## amorphous Al2O3 on amorphous InGaZn4O7, Al atom (bonded to 4 O at 1.69 to 1.95 Å; 3.2 Å from the defect's centre; 0.3 Å into the amorphous InGaZn4O7 from the interface) at an O vacancy (charge 0; 1.0 Å into the amorphous InGaZn4O7 from the interface) in a stack
DFT-HSE06 results
remark: one small model of the interface; includes a wider rearrangement of the stack; atoms move off their sites
ground-state intrinsic atomic orbital (IAO) charge on the aluminum atom: 1.27 e

## Al2O3 on GaN(0001), Al atom (bonded to 5 O at 1.81 to 1.92 Å; 2.3 Å from the defect's centre; 4.4 Å into the amorphous Al2O3 from the interface at the Ga face (0001) of GaN) at interstitial H (charge +1; 5.3 Å into the amorphous Al2O3 from the interface at the N face (000-1) of GaN) in a stack
DFT-HSE06 results
remark: one small model of the interface; the glass has partly ordered; includes a wider rearrangement of the stack
ground-state intrinsic atomic orbital (IAO) charge on the aluminum atom: 1.35 e

## amorphous Al2O3 on an amorphous InGaZnO4 substrate, Al atom (bonded to 3 O at 1.72 to 1.87 Å and 1 N at 1.82 Å; bonded to the added N; 2.0 Å into the amorphous Al2O3 from the interface) at an O vacancy with added N (charge -1; 1.8 Å into the amorphous Al2O3 from the interface) in a stack
DFT-HSE06 results
remark: one small model of the interface
ground-state intrinsic atomic orbital (IAO) charge on the aluminum atom: 1.26 e

## Al2O3/Al0.25Ga0.75N(0001) interface, Al atom (bonded to 1 H at 1.60 Å and 3 O at 1.72 to 1.80 Å; bonded to the added H; 4.3 Å into the amorphous Al2O3 from the interface at the Ga face (0001) of Al0.25Ga0.75N) at interstitial H (charge -1; 3.4 Å into the amorphous Al2O3 from the interface at the Ga face (0001) of Al0.25Ga0.75N) in a stack
DFT-HSE06 results
remark: one small model of the interface; the glass has partly ordered
ground-state intrinsic atomic orbital (IAO) charge on the aluminum atom: 1.30 e

## amorphous ZrO2 on an amorphous Al2O3 substrate, Al atom (bonded to 3 O at 1.86 to 1.89 Å and 1 Zr at 3.15 Å; 1.7 Å from the defect's centre; 1.6 Å into the amorphous Al2O3 from the interface) at an O vacancy (charge 0; 0.1 Å into the amorphous Al2O3 from the interface) in a stack
DFT-HSE06 results
remark: one small model of the interface
ground-state intrinsic atomic orbital (IAO) charge on the aluminum atom: 0.70 e